Relaxed structures from a DFT study of the aqueous cleavage of the Si-Si bond of SiH(SiH3)2-SiH3 (a cluster model of silicon) by F⁻; 6 further explicit waters

They can include metastable forms and fragments. Learned potentials proposed many of the starting structures.

The reactants' complex (1 F, 22 H, 6 O and 4 Si atoms, charge -1, singlet), relaxed in B3LYP-D4 in a continuum of water:
33
pbc="F F F"
Si 0.86 2.778 -1.013
Si 1.286 1.052 -2.541
Si -0.686 -0.092 -3.089
Si 2.895 -0.429 -1.696
F 0.226 -0.083 -0.15
O -1.931 1.536 3.202
O -0.126 -2.657 0.035
O -2.233 -2.033 1.745
O -0.604 -0.912 3.752
O 1.451 0.011 2.139
O -2.168 0.53 0.599
H 1.638 2.608 0.241
H -0.583 2.864 -0.67
H 1.248 4.098 -1.59
H 1.831 1.662 -3.795
H -1.867 0.486 -2.395
H -0.599 -1.535 -2.744
H -0.958 -0.009 -4.553
H 3.34 -0.039 -0.333
H 2.381 -1.822 -1.642
H 4.108 -0.445 -2.564
H -2.078 1.321 2.255
H -1.475 0.731 3.534
H 1.021 -0.007 1.239
H -1.536 -2.399 1.152
H -0.395 -2.982 -0.837
H -2.409 -1.151 1.348
H -1.245 0.346 0.258
H -1.177 -1.388 3.108
H 2.237 -0.547 2.051
H 0.182 -0.644 3.219
H 0.042 -1.684 -0.099
H -2.675 0.837 -0.166

The products' complex (1 F, 22 H, 6 O and 4 Si atoms, charge -1, singlet), relaxed in B3LYP-D4 in a continuum of water:
33
pbc="F F F"
Si -0.283 2.387 1.586
Si 0.884 0.352 1.819
Si 2.835 -0.094 0.571
Si 1.959 3.324 -1.585
F 1.966 1.219 3.019
O -1.224 -2.733 -2.075
O -0.459 -0.089 -2.058
O 0.312 -3.16 0.222
O -0.222 -0.591 0.711
O -2.797 -0.855 1.289
O -3.685 -2.217 -0.905
H -1.283 2.401 0.478
H 0.624 3.549 1.351
H -1.041 2.714 2.833
H 0.497 -0.576 2.92
H 3.71 1.104 0.415
H 2.581 -0.618 -0.804
H 3.676 -1.124 1.256
H 2.884 3.813 -0.536
H 0.909 4.342 -1.837
H 1.325 2.061 -1.145
H -0.677 -3.004 -1.301
H -2.127 -2.609 -1.695
H 0.428 -0.008 -2.44
H -0.704 -1.042 -2.171
H 0.126 -2.215 0.49
H -0.137 -3.705 0.885
H -0.248 -0.291 -0.224
H -1.822 -0.72 1.098
H -3.171 0.038 1.341
H 2.718 3.08 -2.838
H -4.143 -3.007 -0.581
H -3.411 -1.724 -0.088

An intermediate (1 F, 22 H, 6 O and 4 Si atoms, charge -1, singlet), relaxed in B3LYP-D4 in a continuum of water:
33
pbc="F F F"
Si 1.531 -0.507 3.305
Si 1.738 1.475 2.066
Si -0.269 2.488 1.387
Si -3.133 1.1 -1.694
F 2.372 2.565 3.176
O -0.645 -0.86 -3.088
O 1.313 0.787 -2.141
O 2.213 -2.579 -0.202
O 0.975 -0.172 0.367
O -1.565 -1.193 0.205
O -0.28 -3.074 -1.408
H 0.185 -1.106 3.109
H 1.708 -0.245 4.76
H 2.553 -1.506 2.895
H 2.815 1.472 1.049
H -1.421 1.619 1.738
H -0.289 2.721 -0.081
H -0.46 3.799 2.068
H -2.506 2.344 -2.316
H -4.377 1.043 -2.576
H -3.774 1.789 -0.494
H -1.403 -0.437 -2.614
H -0.48 -1.689 -2.579
H 0.616 0.221 -2.566
H 0.97 1.692 -2.2
H 1.87 -1.692 0.064
H 2.933 -2.39 -0.823
H 1.103 0.223 -0.536
H 0.046 -0.51 0.371
H -2.048 -0.583 -0.427
H -2.115 -1.228 1.003
H 0.637 -2.999 -1.061
H -0.813 -2.57 -0.755
